At the r²SCAN+rVV10 level, monoclinic Ba₃Sb₂Se₇ (space group C2/c, No. 15) shows a Pugh ratio (K/G) of 1.55, a compressional wave velocity of 2.98 km/s, a transverse wave speed c_T of 1.76 km/s, a Debye sound velocity v_D of 1.95 km/s, a Debye temperature of 183 K and a minimum lattice thermal conductivity of 0.36 W m-1 K-1. According to r2SCAN, Fe3Ge (space group Pm-3n) (remark: metallic, and in good metals electrons carry most of the heat) has a Pugh ratio (K/G) of 2.33, a compressional wave velocity of 5.64 km/s, a transverse wave speed c_T of 2.94 km/s, a Debye sound velocity v_D of 3.29 km/s, a Debye temperature of 423 K and a minimum lattice thermal conductivity of 1.2 W m-1 K-1.